* Ir4 Mn1(001) surface [I4/m], 5.7 Å film: r2SCAN (remark: not the ground state) mean distance to the nearest neighbour 2.630 Å, distance between the film's outermost nuclei 4.018 Å, shortest distance between two atoms 2.603 Å
* Ca2 In3 Pd2(110) surface [C2/m], 8.0 Å film: r2SCAN mean distance to the nearest neighbour 2.758 Å, distance between the film's outermost nuclei 6.627 Å, shortest distance between two atoms 2.632 Å
* In2AlN2As [Imm2], (100) surface, 9.2 Å film: r2SCAN mean distance to the nearest neighbour 2.041 Å, distance between the film's outermost nuclei 8.453 Å, shortest distance between two atoms 1.784 Å
* Au1 In1(001) surface [Cmcm], 6.4 Å film: r2SCAN mean distance to the nearest neighbour 2.814 Å, distance between the film's outermost nuclei 4.415 Å, shortest distance between two atoms 2.783 Å
* In2TeMoO8 [Cmmm], (010) surface, 10.4 Å film: r2SCAN mean distance to the nearest neighbour 1.986 Å, distance between the film's outermost nuclei 9.274 Å
* Cu1 Ni1 Ru2(110) surface [P4/mmm], 7.2 Å film: r2SCAN mean distance to the nearest neighbour 2.476 Å, distance between the film's outermost nuclei 5.417 Å, shortest distance between two atoms 2.440 Å
* Ba2 F6 Pb1(001) surface [Immm], 19.2 Å film: HSE06 mean distance to the nearest neighbour 2.587 Å, distance between the film's outermost nuclei 17.05 Å, shortest distance between two atoms 2.519 Å
* Cr2 Mn1 O8 Te1(010) surface [Cmmm], 9.6 Å film: r2SCAN (remark: not the ground state) mean distance to the nearest neighbour 1.909 Å, distance between the film's outermost nuclei 8.925 Å, shortest distance between two atoms 1.883 Å
* Ag2 Ca3 Zn1(100) surface [Cmmm], 12.8 Å film: PBEsol mean distance to the nearest neighbour 3.060 Å, distance between the film's outermost nuclei 10.39 Å, shortest distance between two atoms 2.981 Å
* N2 W1(10-11) surface [P6_422], 11.9 Å film: r2SCAN mean distance to the nearest neighbour 1.790 Å, distance between the film's outermost nuclei 10.58 Å, shortest distance between two atoms 1.700 Å
* Ge3 Zr1(001) surface [Cmcm], 5.7 Å film: r2SCAN mean distance to the nearest neighbour 2.563 Å, distance between the film's outermost nuclei 4.146 Å, shortest distance between two atoms 2.456 Å
* Ge1 Te1, (100) surface slab, about 12 Å thick, with Pb for the outermost Ge: PBEsol mean distance to the nearest neighbour 2.986 Å, height between the outermost atoms 9.473 Å, distance from a replaced site to the nearest atom of the rest of the film 2.987 Å